Computed values

PET-OMat-S (machine-learned potential) run on AuAg3 (C2/m, #12) finished: formation energy = -0.05 eV per atom
HSE12 run on Hf2Zr2Co2In5 (P2/m, #10), neutral antisite Zr on the Co sublattice, 33-atom supercell finished: density of electronic states g(E) within roughly 0.4 eV on either side of the Fermi level = 0.360 states/eV per atom
DFT-r2SCAN run on Ba4Ag2N (P2_1/m, #11), (010) surface, film 7.7 angstroms in thickness finished: calculated band gap = 0.00 eV
DFT-HSE06 run on HfSn2GeO8 (Immm, #71), (010) surface, film 10.0 angstroms in thickness finished: calculated lowest direct band-gap energy E_dir = 2.534 eV
DFT-HSE06 run on NbTi5C6 (C2/m, #12), (010) surface, film 4.6 angstroms in thickness finished: workfunction = 4.01 eV
DFT-r2SCAN run on ThCr2Si2-type LaCo2Si2 finished: density of electronic states g(E) within roughly 0.4 eV on either side of the Fermi level = 0.695 states/eV per atom
DFT-HSE06 run on ordered Rb0.5K0.5Ba2BiO5 (C2/m, #12) finished: atomic volume = 18.8 A^3/atom
DFT-r2SCAN run on PdRh2Se4 (Fd-3m, #227), Ru-on-Rh substitution, with 25% ruthenium finished: unit cell dimension a = 10.39 Å, ⟨dNN⟩ (dopant site, 6-fold coordination) = 2.477 Å, change in cell volume per atom = -0.145 %
DFT-r2SCAN run on Au8Ag, (110) film, about 12 Å thick ({100} on the underlying cubic axes) finished: density of electronic states g(E) within roughly 0.2 eV on either side of the Fermi level = 0.291 states/eV per atom
DFT-r2SCAN run on HfIrCoAl (I-4m2, #119) finished: atomic volume = 14.8 A^3/atom
DFT-r2SCAN run on TiNbRu6 (P4/mmm, #123), neutral antisite Ru on the Nb sublattice, 32-atom supercell finished: average displacement of first-nearest-neighbor atoms away from the defect site = -0.065 Å, maximum change in position of a host atom = 0.104 Å
DFT-HSE06 run on ordered Sn0.5Ge0.5Si2N4 (I-4, #82), neutral native Ge interstitial, 28-atom supercell finished: maximum change in position of a host atom = 1.240 Å